First-principles data

| Compound | Case | Method | Remark | Result |
|---|---|---|---|---|
| fluorinated bixbyite In2O3(111) surface (3.4 bridging F/nm²) | surface In atom (bonded to 4 O, and to F of the adsorbate; 1.2 Å below the adsorbate-free surface's top heavy atom) beside reacted MoF6 (split into F5MoO (with O from the slab, on In) and F (on In)), coverage 0.56 per nm² | PBEsol ΔSCF on r2SCAN+rVV10 geometries | its lab check passed, but had no case like this; its calibration, in a metal, may not carry over; other products may be lower | In 3d5/2 BE (vs. E_vac of the adsorbate-free surface, one-point calibration to experiment) 450.14 eV |
| amorphous InGaZnO4 with a surface OH density of 6.9 nm⁻² | surface In atom (bonded to 5 O; 3.8 Å below the adsorbate-free surface's top heavy atom) beside the adsorbed product of the step O-H* + O-AlMeCl* → (O)2AlCl* + CH4 (earlier: AlMe2Cl monomer binds at O-H and loses Me as CH4), coverage 0.86 per nm² | PBEsol ΔSCF on r2SCAN+rVV10 geometries | its lab check passed, but had no case like this; one small patch, and a learned potential made the glass; the surface is metastable, as it has a lower form; its calibration, in a metal, may not carry over; the product may have lower forms | In 3d5/2 BE (vs. E_vac of the adsorbate-free surface, one-point calibration to experiment) 449.01 eV |
| α-cristobalite SiO2(101) with 2.4 OSiMe3 and 2.4 OH per nm² | In atom (bonded to 3 Cl, and to O of the surface) of intact adsorbed InCl3, coverage 0.61 per nm² | r2SCAN ΔSCF on r2SCAN+rVV10 geometries | its lab check passed, but had no case like this; one of several forms of this termination; its calibration, in a metal, may not carry over | In 3d5/2 BE (vs. E_vac of the adsorbate-free surface, one-point calibration to experiment) 451.10 eV |
| In0.5Ga0.5As(110) (clean surface) | surface In atom (bonded to 3 As, and to Cl of the adsorbate; 0.5 Å below the adsorbate-free surface's top heavy atom) beside intact adsorbed HfCl4, coverage 0.69 per nm² | HSE06 ΔSCF on r2SCAN+rVV10 geometries | its lab check passed, but had no case like this; the alloy is an ordered stand-in; its calibration, in a metal, may not carry over | In 3d5/2 BE (vs. E_vac of the adsorbate-free surface, one-point calibration to experiment) 449.26 eV |
| wurtzite ZnO(10-10) hydroxylated to 3.0 terminal and 3.0 bridging OH plus 3.0 adsorbed H2O per nm² | In atom (in C2H6In; bonded to 2 C, and to 2 O of the surface) of the adsorbed product of the step O-H* + InMe3 → O-InMe2* + CH4, coverage 0.75 per nm² | HSE06 ΔSCF on r2SCAN+rVV10 geometries | its lab check passed, but had no case like this; its calibration, in a metal, may not carry over; the product may have lower forms | In 3d5/2 BE (vs. E_vac of the adsorbate-free surface, one-point calibration to experiment) 449.49 eV |
| bare CoSi2(111), ending in a Si-Co-Si trilayer | In atom (in CH3In; bonded to C, and to 3 Si and 3 Co of the surface) of reacted InMe3 (split into CH3In (on Co and Si), CH3 (on Co and Si) and CH3 (on Si)), coverage 0.91 per nm² | RPBE ΔSCF on r2SCAN+rVV10 geometries | its lab check passed, but had no case like this; its calibration, in a metal, may not carry over; other products may be lower | In 3d5/2 binding energy (referenced to the Fermi level, calibrated to one measured line) 443.95 eV |
| InP(110) (clean surface) | surface In atom (bonded to 3 P, and to O of the adsorbate; 0.3 Å below the adsorbate-free surface's top heavy atom) beside reacted RuO4 (split into O3Ru (on In and P) and O (on In and P)), coverage 0.68 per nm² | r2SCAN ΔSCF on r2SCAN+rVV10 geometries | its lab check passed, but had no case like this; its calibration, in a metal, may not carry over; other products may be lower | In 3d5/2 BE (vs. E_vac of the adsorbate-free surface, one-point calibration to experiment) 449.09 eV |